Computed values

According to HSE06-D3(BJ)//r2SCAN+rVV10, the reaction Ge2H6(g) → Ge2H5* + H* (dissociative adsorption; Ge2H5 goes to the Ge atom and H to the Si atom) at neighbouring atoms of two dimers in one row (bare Si and bare Ge) on clean Si(001)-2×1 (2.36 nm² cell) (remark: not checked against measurements) has an adsorption energy before reaction (negative if bound) of -0.89 eV and an energy of reaction, from isolated reactants to product of -2.22 eV. According to rev-vdW-DF2//r2SCAN+rVV10, the reaction O-H* + Ru(EtCp)(dmpd) → O-Ru(dmpd)* + EtCpH (first ligand exchange; dmpd = 2,4-dimethylpentadienyl) on hydroxylated α-cristobalite SiO2(101) with 4.9 single silanols per nm² (in-plane supercell area 1.63 nm²) (remark: not checked against measurements) has an adsorption energy before reaction (negative if bound) of -0.99 eV, a reaction energy ΔE, separated reactants → separated products of 1.62 eV, a best-site reaction energy including product desorption, from separated reactants to separated products (best of the sites found) of 1.24 eV, a reaction energy from separated reactants to adsorbed products, before desorption of -0.04 eV and a product desorption energy of 1.66 eV. At the ωB97M-V//r2SCAN+rVV10 level, the etch step (*Si)2(*SiCl)SiCl + HCl(g) → (*Si)2SiCl2 + *SiHCl (HCl breaking the Si-Si dimer bond) on Si(100)-(2×1):Cl with one Cl on each dimer atom (1.18 nm² slab cell) (remark: not checked against measurements) shows an adsorption energy before reaction (negative if bound) of -0.15 eV and a reaction energy referenced to the separated reactants of -0.20 eV. According to r2SCAN+rVV10, the etch step (*Ge)GeF3 + HF(g) → *GeH + GeF4(g) (HF breaking the last Ge-Ge back bond; once the site has reacted with 2 HF) on H-terminated Ge(100)-(2×1) (one H per dimer atom) (A_cell = 1.28 nm²) (remark: not checked against measurements) has a reactant adsorption energy (negative if bound) of -0.44 eV. According to rev-vdW-DF2//r2SCAN+rVV10, the etch step (*N)2(*NH)Si(NH2) + H2O(g) → (*N)2(*NH)Si(OH) + NH3(g) (H2O replacing NH2) on NH2/NH-terminated a-Si3N4 (4.3 NH2 nm⁻², 4.3 NH nm⁻²) (scission of the 1.71 Å bond at the Si with starting Si-N bonds of 1.71, 1.71, 1.81 and 1.85 Å, in-plane cell area 1.16 nm²) (remark: not checked against measurements; one patch of a glass that a learned potential made; one site of one small amorphous model; the surface is metastable, as it has a lower form) has a reactant adsorption energy (negative if bound) of -0.44 eV and a ΔE on going from isolated reactants to isolated products at the preferred site among those tested of -0.61 eV. At the r2SCAN+rVV10 level, the etch step CH2F2(g) → CH2F (on 1 O and 1 Zn) + F (on 1 Zn) (CH2F2 breaking its C-F bond) on bare wurtzite ZnO(10-10) (1.34 nm² cell) (remark: not checked against measurements) shows a reactant adsorption energy (negative if bound) of -0.72 eV and a ΔE_rxn from isolated reactants to product of -1.63 eV. According to HSE06-D3(BJ)//r2SCAN+rVV10, the reaction SiCl3CH3(g) → SiCl2CH3* + Cl* (dissociative adsorption; SiCl2CH3 goes to the C atom and Cl to the Si atom) at an atom of a step's edge and the lower terrace's nearest (bare Si and bare C) on H-precovered 4H-SiC(000-1) surface with bilayer steps, bare only where the reaction needs open sites (in-plane supercell area 2.62 nm²) (remark: not checked against measurements) has an adsorption energy before reaction (negative if bound) of -0.79 eV and an energy of reaction, from isolated reactants to product of -1.56 eV. According to RPBE//r2SCAN+rVV10, the reaction O-SiMe3* + NH3 → O-H* + SiMe3(NH2) (inhibitor's displacement; following O-H* + SiMe3(NMe2) → O-SiMe3* + HNMe2; the grafted Si is bonded to one O of the surface) on hydroxylated α-Al2O3(0001), with 15.3 bridging OH per nm² (1.37 nm² cell) (remark: not checked against measurements) has an adsorption energy before reaction (negative if bound) of -0.07 eV, a reaction energy ΔE, separated reactants → separated products of -0.26 eV, a reaction energy from separated reactants to adsorbed products, before desorption of -0.32 eV and a product desorption energy of 0.06 eV. According to rev-vdW-DF2//r2SCAN+rVV10, the reaction SiHCl3(g) → SiHCl2* + Cl* (dissociative adsorption) at the two atoms of one dimer (bare Si and bare Si) on H-covered silicon (001) surface with 2×1 periodicity, apart from the reaction site, containing one subsurface As atom just under the reaction site (in-plane supercell area 2.36 nm²) (remark: not checked against measurements) has an adsorption energy before reaction (negative if bound) of -0.39 eV and an energy of reaction, from isolated reactants to product of -1.54 eV. At the rev-vdW-DF2//r2SCAN+rVV10 level, the etch step *W + *OH + HF(g) → *W-F + H2O(g) (HF turning OH into H2O; once the site has reacted with 1 HF) on W(110), with half a layer of O in threefold hollows (2×1) (1.13 nm² slab cell) (remark: not checked against measurements) shows an adsorption energy before reaction (negative if bound) of -0.56 eV, an overall reaction energy, separated reactants to separated products of 0.38 eV, an energy of the separated products relative to the separated reactants, at the most favourable site found of 0.26 eV and a reaction energy from the separated reactants to the adsorbed products, before desorption of -0.61 eV.